Relaxed structures from a DFT study of interstitial Li at the P core of the Lomer edge dislocation in InP (F-43m)

They can include metastable forms and reference structures, such as a clean host or a free molecule. Learned potentials proposed many of the starting structures, and made any amorphous part.

The defect in the dipole's cell (In280LiP280, charge +1), relaxed in r2SCAN:
561
Lattice="20.6708 -20.9767 -2.0937 20.6722 20.9767 2.0832 0 0 16.707" pbc="T T T"
In 20.711 -18.758 -0.003
P 22.865 -17.259 -0.006
P 18.737 -17.205 -0.004
In 21.262 -12.773 -0.005
In 25.393 -12.806 -0.006
In 17.207 -12.642 -0.003
In 13.131 -12.443 -0.003
P 23.347 -11.263 -0.006
P 27.554 -11.35 -0.007
P 19.284 -11.202 -0.004
P 11.02 -11.094 -0.003
P 15.232 -11.096 -0.004
In 8.951 -6.917 -0.002
In 13.092 -6.916 -0.004
In 17.188 -6.833 -0.004
In 21.199 -6.742 -0.006
In 25.352 -6.741 -0.007
In 29.554 -6.678 -0.008
In 33.808 -6.746 -0.008
P 11.021 -5.535 -0.003
P 6.931 -5.434 -0.002
P 15.111 -5.435 -0.003
P 19.126 -5.229 -0.005
P 23.238 -5.226 -0.006
P 27.416 -5.172 -0.007
P 35.966 -5.161 -0.009
P 31.707 -5.038 -0.008
Li 33.91 -3.667 -0.01
In 9.655 -1.226 -0.003
In 12.393 -1.228 -0.003
In 1.58 -0.766 0
In 5.73 -0.849 -0.001
In 16.317 -0.849 -0.005
In 20.471 -0.768 -0.005
In 24.676 -0.734 -0.006
In 38.723 -0.723 -0.01
In 28.952 -0.629 -0.007
In 34.449 -0.568 -0.01
P 20.239 -20.206 2.085
In 23.125 -15.784 2.083
In 19.005 -15.738 2.086
P 25.282 -14.313 2.082
P 21.114 -14.249 2.083
P 17.12 -14.078 2.085
In 19.295 -9.755 2.084
In 23.36 -9.762 2.082
In 27.541 -9.803 2.081
In 11.021 -9.689 2.086
In 15.217 -9.691 2.085
P 8.921 -8.323 2.086
P 13.121 -8.323 2.085
P 17.272 -8.254 2.084
P 25.451 -8.257 2.082
P 21.314 -8.22 2.083
P 29.624 -8.208 2.087
In 11.022 -4.127 2.085
In 7.067 -4.018 2.086
In 14.979 -4.018 2.085
In 18.894 -3.766 2.083
In 23.006 -3.741 2.083
In 27.237 -3.666 2.086
In 36.19 -3.651 2.129
In 31.601 -3.5 2.13
P 9.072 -2.576 2.085
P 12.973 -2.578 2.086
P 5.258 -2.28 2.087
P 16.788 -2.28 2.084
P 20.878 -2.221 2.083
P 25.036 -2.205 2.083
P 38.369 -2.193 2.082
P 29.329 -2.099 2.087
P 34.022 -2.116 2.063
In 8.506 2.004 2.087
In 13.54 2.004 2.085
In 4.216 2.18 2.089
In 17.831 2.178 2.083
In 22.009 2.212 2.083
In 26.098 2.256 2.084
In 37.293 2.268 2.086
In 29.915 2.764 2.083
In 33.469 2.777 2.088
P 11.022 3.205 2.086
P 6.461 3.609 2.087
P 15.585 3.609 2.084
P 19.853 3.715 2.083
P 23.982 3.767 2.083
P 27.808 4.073 2.081
P 35.579 4.079 2.081
P 31.688 4.48 2.083
In 8.94 8.001 2.086
In 13.1 7.999 2.085
In 17.324 8.165 2.084
In 21.455 8.201 2.083
In 25.508 8.331 2.082
In 29.583 8.533 2.081
P 11.021 9.599 2.086
P 15.162 9.622 2.085
P 19.367 9.714 2.084
P 23.431 9.775 2.082
P 27.482 9.88 2.082
In 25.528 14.144 2.082
In 17.387 14.222 2.084
In 21.519 14.233 2.083
P 23.589 15.749 2.083
P 19.479 15.757 2.083
In 20.709 -18.759 4.174
P 22.864 -17.26 4.171
P 18.731 -17.21 4.172
In 21.261 -12.774 4.172
In 25.394 -12.805 4.17
In 17.207 -12.643 4.174
In 13.131 -12.443 4.175
P 23.347 -11.263 4.171
P 27.554 -11.349 4.17
P 19.284 -11.202 4.173
P 11.021 -11.094 4.174
P 15.232 -11.096 4.173
In 8.952 -6.916 4.175
In 13.092 -6.916 4.173
In 17.187 -6.833 4.173
In 21.196 -6.742 4.172
In 25.347 -6.74 4.172
In 29.566 -6.657 4.178
In 33.803 -6.649 4.174
P 11.021 -5.535 4.174
P 6.933 -5.434 4.175
P 15.111 -5.435 4.173
P 19.125 -5.228 4.172
P 23.234 -5.226 4.171
P 27.407 -5.176 4.172
P 35.977 -5.18 4.182
P 31.683 -5.065 4.184
In 9.654 -1.226 4.174
In 12.393 -1.228 4.174
In 1.577 -0.766 4.179
In 5.729 -0.849 4.176
In 16.317 -0.849 4.173
In 20.471 -0.768 4.172
In 24.676 -0.734 4.173
In 38.718 -0.725 4.179
In 28.95 -0.632 4.185
In 34.433 -0.632 4.186
P 7.936 0.616 4.175
P 14.108 0.616 4.173
P 3.757 0.736 4.177
P 18.288 0.735 4.172
P 22.48 0.767 4.171
P 26.69 0.831 4.172
P 36.696 0.829 4.165
P 30.576 1.376 4.168
P 32.81 1.375 4.163
In 11.021 4.798 4.174
In 6.653 5.1 4.176
In 15.392 5.098 4.173
In 19.592 5.189 4.172
In 23.711 5.234 4.171
In 27.695 5.51 4.17
In 35.692 5.515 4.171
In 31.692 5.836 4.172
P 8.92 6.44 4.175
P 13.124 6.439 4.174
P 17.435 6.662 4.173
P 21.602 6.726 4.171
P 25.596 6.896 4.17
P 29.585 7.14 4.171
P 33.798 7.14 4.169
In 11.013 11.15 4.177
In 15.176 11.161 4.176
In 19.357 11.214 4.172
In 23.421 11.221 4.17
In 27.498 11.284 4.17
P 17.26 12.722 4.176
P 25.443 12.723 4.17
P 13.093 12.751 4.195
P 21.401 12.758 4.172
In 19.721 17.235 4.178
In 23.826 17.21 4.172
P 21.843 18.758 4.172
P 20.236 -20.208 6.26
In 23.125 -15.784 6.259
In 19.003 -15.741 6.26
P 21.112 -14.251 6.259
P 25.281 -14.313 6.258
P 17.118 -14.081 6.261
In 19.294 -9.754 6.261
In 23.359 -9.762 6.259
In 27.542 -9.802 6.259
In 11.021 -9.689 6.262
In 15.217 -9.691 6.261
P 8.921 -8.322 6.263
P 13.121 -8.322 6.262
P 17.272 -8.254 6.261
P 25.449 -8.258 6.259
P 21.313 -8.22 6.26
P 29.618 -8.209 6.261
In 11.022 -4.127 6.262
In 7.067 -4.017 6.263
In 14.979 -4.018 6.262
In 18.894 -3.766 6.26
In 23.009 -3.74 6.26
In 27.251 -3.661 6.26
In 36.135 -3.656 6.266
In 31.681 -3.5 6.266
P 9.072 -2.576 6.262
P 12.973 -2.578 6.262
P 5.257 -2.28 6.264
P 16.788 -2.28 6.261
P 20.879 -2.222 6.26
P 25.041 -2.207 6.259
P 38.347 -2.206 6.258
P 29.356 -2.113 6.26
P 34.024 -2.119 6.255
In 8.506 2.005 6.264
In 13.54 2.004 6.262
In 4.215 2.18 6.265
In 17.831 2.178 6.26
In 22.009 2.213 6.26
In 26.098 2.256 6.261
In 37.286 2.257 6.26
In 29.917 2.762 6.258
In 33.471 2.76 6.258
P 11.022 3.205 6.263
P 6.46 3.609 6.264
P 15.585 3.609 6.262
P 19.853 3.715 6.26
P 23.982 3.768 6.26
P 27.809 4.072 6.257
P 35.577 4.072 6.256
P 31.695 4.472 6.256
In 8.94 8.003 6.264
In 13.1 8.002 6.263
In 17.323 8.167 6.262
In 21.454 8.202 6.259
In 25.508 8.331 6.258
In 29.583 8.533 6.259
P 11.021 9.601 6.267
P 15.162 9.624 6.266
P 19.367 9.714 6.26
P 23.431 9.775 6.259
P 27.482 9.88 6.259
In 25.53 14.144 6.259
In 17.372 14.237 6.268
In 21.522 14.233 6.262
P 23.592 15.749 6.26
P 19.484 15.751 6.263
In 20.709 -18.759 8.346
P 22.864 -17.259 8.347
P 18.732 -17.21 8.348
In 21.261 -12.774 8.347
In 25.394 -12.806 8.347
In 17.207 -12.643 8.348
In 13.131 -12.443 8.349
P 27.553 -11.351 8.346
P 23.346 -11.264 8.347
P 19.283 -11.202 8.348
P 15.232 -11.096 8.349
In 17.187 -6.832 8.349
In 21.197 -6.742 8.348
In 25.35 -6.738 8.347
In 29.575 -6.651 8.346
In 33.803 -6.648 8.345
P 19.125 -5.228 8.348
P 23.235 -5.226 8.348
P 27.41 -5.176 8.346
P 35.974 -5.177 8.345
P 31.691 -5.058 8.345
In 16.317 -0.849 8.349
In 20.472 -0.768 8.348
In 24.679 -0.734 8.347
In 38.711 -0.729 8.344
In 28.958 -0.64 8.346
In 34.424 -0.64 8.345
P 14.108 0.616 8.35
P 18.289 0.735 8.348
P 22.481 0.767 8.348
P 26.694 0.829 8.347
P 36.691 0.827 8.344
P 30.576 1.377 8.345
P 32.809 1.377 8.345
In 15.391 5.099 8.35
In 19.592 5.19 8.349
In 23.711 5.235 8.347
In 27.696 5.509 8.346
In 35.691 5.51 8.345
In 31.695 5.828 8.345
P 21.602 6.727 8.347
P 25.597 6.896 8.346
P 29.589 7.135 8.346
P 33.799 7.137 8.345
In 19.357 11.214 8.35
In 23.422 11.221 8.347
In 27.498 11.285 8.347
P 25.443 12.724 8.347
P 21.403 12.756 8.349
In 23.824 17.211 8.348
P 21.839 18.756 8.349
P 11.021 -11.094 8.35
In 8.952 -6.916 8.351
In 13.092 -6.916 8.35
P 11.021 -5.535 8.351
P 6.933 -5.434 8.351
P 15.111 -5.435 8.35
In 9.654 -1.226 8.351
In 12.392 -1.228 8.351
In 1.575 -0.766 8.353
In 5.728 -0.848 8.352
P 7.936 0.616 8.352
P 3.756 0.735 8.353
In 11.021 4.799 8.351
In 6.653 5.101 8.352
P 8.92 6.441 8.352
P 13.124 6.441 8.351
P 17.434 6.662 8.35
In 11.02 11.167 8.352
In 15.169 11.177 8.351
P 17.266 12.718 8.352
P 13.093 12.773 8.351
In 19.71 17.238 8.352
P 20.24 -20.205 10.435
In 23.125 -15.784 10.435
In 19.005 -15.738 10.434
P 25.282 -14.313 10.435
P 21.114 -14.249 10.436
P 17.119 -14.078 10.437
In 19.294 -9.755 10.437
In 23.359 -9.762 10.435
In 27.542 -9.802 10.433
In 11.021 -9.689 10.439
In 15.217 -9.692 10.438
P 8.921 -8.323 10.44
P 13.121 -8.323 10.438
P 17.272 -8.254 10.438
P 25.449 -8.258 10.434
P 21.313 -8.22 10.436
P 29.618 -8.209 10.431
In 11.022 -4.127 10.439
In 7.066 -4.017 10.44
In 14.979 -4.018 10.439
In 18.894 -3.766 10.437
In 23.009 -3.74 10.435
In 27.251 -3.661 10.432
In 36.136 -3.657 10.423
In 31.681 -3.5 10.425
P 9.072 -2.576 10.439
P 12.973 -2.578 10.439
P 5.257 -2.28 10.441
P 16.788 -2.28 10.437
P 20.879 -2.222 10.436
P 25.041 -2.207 10.435
P 38.348 -2.205 10.43
P 29.356 -2.113 10.432
P 34.025 -2.119 10.434
In 8.506 2.005 10.44
In 13.54 2.004 10.438
In 4.215 2.18 10.441
In 17.831 2.178 10.437
In 22.009 2.213 10.435
In 26.098 2.257 10.432
In 37.286 2.257 10.428
In 29.917 2.762 10.432
In 33.47 2.76 10.433
P 11.022 3.206 10.439
P 6.46 3.609 10.44
P 15.585 3.609 10.438
P 19.853 3.715 10.437
P 23.982 3.768 10.435
P 27.809 4.072 10.434
P 35.577 4.072 10.434
P 31.695 4.472 10.435
In 8.942 8.007 10.44
In 13.1 8.006 10.439
In 17.32 8.171 10.438
In 21.455 8.201 10.436
In 25.508 8.331 10.435
In 29.584 8.532 10.432
P 11.022 9.606 10.439
P 15.16 9.629 10.438
P 19.368 9.712 10.437
P 23.432 9.774 10.435
P 27.482 9.88 10.434
In 25.53 14.144 10.435
In 17.366 14.24 10.438
In 21.52 14.234 10.437
P 23.591 15.749 10.436
P 19.482 15.751 10.437
In 20.711 -18.758 12.523
P 22.865 -17.259 12.524
P 18.737 -17.205 12.524
In 21.262 -12.773 12.524
In 25.394 -12.805 12.524
In 17.207 -12.643 12.525
In 13.131 -12.443 12.527
P 23.347 -11.263 12.524
P 27.554 -11.349 12.523
P 19.284 -11.202 12.526
P 11.02 -11.094 12.527
P 15.232 -11.096 12.526
In 8.952 -6.917 12.528
In 13.092 -6.916 12.527
In 17.187 -6.833 12.526
In 21.196 -6.742 12.524
In 25.348 -6.74 12.521
In 29.566 -6.657 12.514
In 33.803 -6.649 12.516
P 11.021 -5.535 12.527
P 6.933 -5.434 12.528
P 15.111 -5.435 12.527
P 19.124 -5.228 12.525
P 23.234 -5.226 12.524
P 27.407 -5.176 12.52
P 35.977 -5.18 12.508
P 31.683 -5.065 12.507
In 9.654 -1.226 12.527
In 12.393 -1.228 12.528
In 1.577 -0.766 12.527
In 5.729 -0.849 12.528
In 16.317 -0.849 12.526
In 20.471 -0.768 12.524
In 24.677 -0.734 12.521
In 38.719 -0.724 12.508
In 28.95 -0.632 12.507
In 34.432 -0.632 12.502
P 7.937 0.616 12.528
P 14.108 0.616 12.526
P 3.758 0.736 12.53
P 18.289 0.735 12.525
P 22.48 0.767 12.524
P 26.69 0.832 12.521
P 36.696 0.829 12.522
P 30.576 1.376 12.523
P 32.809 1.375 12.527
In 11.022 4.799 12.527
In 6.653 5.101 12.528
In 15.391 5.099 12.526
In 19.592 5.189 12.525
In 23.711 5.235 12.524
In 27.695 5.51 12.522
In 35.692 5.515 12.518
In 31.692 5.836 12.519
P 8.92 6.441 12.527
P 13.124 6.441 12.526
P 17.434 6.662 12.525
P 21.602 6.726 12.525
P 25.595 6.897 12.523
P 29.585 7.139 12.522
P 33.798 7.14 12.521
In 11.02 11.167 12.526
In 15.169 11.177 12.526
In 19.357 11.214 12.525
In 23.422 11.22 12.524
In 27.499 11.284 12.523
P 17.266 12.718 12.524
P 25.444 12.723 12.523
P 13.093 12.773 12.526
P 21.403 12.756 12.524
In 19.71 17.238 12.523
In 23.824 17.211 12.524
P 21.839 18.756 12.524
P 20.242 -20.205 14.613
In 23.126 -15.784 14.613
In 19.005 -15.737 14.614
P 25.282 -14.313 14.612
P 21.114 -14.249 14.613
P 17.12 -14.078 14.615
In 19.295 -9.755 14.614
In 23.36 -9.762 14.612
In 27.541 -9.803 14.611
In 11.021 -9.689 14.616
In 15.217 -9.691 14.615
P 8.921 -8.323 14.616
P 13.121 -8.323 14.615
P 17.272 -8.254 14.615
P 25.451 -8.257 14.611
P 21.314 -8.22 14.613
P 29.624 -8.208 14.605
In 11.022 -4.128 14.616
In 7.067 -4.018 14.616
In 14.979 -4.018 14.615
In 18.894 -3.766 14.614
In 23.006 -3.741 14.612
In 27.237 -3.666 14.606
In 36.191 -3.651 14.56
In 31.601 -3.5 14.561
P 9.072 -2.576 14.616
P 12.973 -2.578 14.616
P 5.259 -2.28 14.617
P 16.788 -2.28 14.614
P 20.878 -2.222 14.613
P 25.036 -2.205 14.612
P 38.369 -2.193 14.605
P 29.329 -2.099 14.606
P 34.022 -2.117 14.626
In 8.506 2.005 14.616
In 13.54 2.004 14.615
In 4.216 2.18 14.617
In 17.831 2.178 14.613
In 22.009 2.213 14.612
In 26.098 2.256 14.611
In 37.293 2.268 14.601
In 29.915 2.765 14.608
In 33.469 2.777 14.603
P 11.022 3.206 14.615
P 6.461 3.61 14.617
P 15.585 3.609 14.614
P 19.853 3.715 14.613
P 23.982 3.767 14.613
P 27.807 4.074 14.611
P 35.579 4.079 14.609
P 31.688 4.48 14.608
In 8.941 8.003 14.615
In 13.1 8.002 14.614
In 17.323 8.167 14.613
In 21.454 8.202 14.614
In 25.508 8.331 14.612
In 29.583 8.533 14.611
P 11.021 9.601 14.611
P 15.162 9.624 14.61
P 19.367 9.714 14.615
P 23.431 9.775 14.612
P 27.482 9.88 14.612
In 25.53 14.144 14.611
In 17.372 14.237 14.607
In 21.522 14.233 14.611
P 23.592 15.749 14.612
P 19.484 15.751 14.611
P 7.937 0.616 16.705
P 14.108 0.616 16.703
P 3.759 0.736 16.707
P 18.289 0.735 16.702
P 22.481 0.767 16.701
P 26.691 0.831 16.701
P 36.715 0.847 16.697
P 30.575 1.382 16.699
P 32.806 1.405 16.699
In 11.021 4.798 16.704
In 6.653 5.1 16.705
In 15.392 5.098 16.703
In 19.592 5.189 16.702
In 23.711 5.234 16.701
In 27.695 5.51 16.7
In 35.692 5.516 16.698
In 31.693 5.834 16.699
P 8.92 6.44 16.704
P 13.124 6.439 16.703
P 17.435 6.662 16.702
P 21.602 6.726 16.702
P 25.596 6.896 16.7
P 29.586 7.139 16.7
P 33.798 7.139 16.698
In 11.013 11.15 16.701
In 15.176 11.161 16.7
In 19.357 11.214 16.703
In 23.421 11.221 16.701
In 27.498 11.284 16.7
P 17.26 12.722 16.699
P 25.442 12.723 16.7
P 13.093 12.751 16.683
P 21.401 12.758 16.701
In 19.722 17.235 16.696
In 23.827 17.21 16.701
P 21.843 18.758 16.701
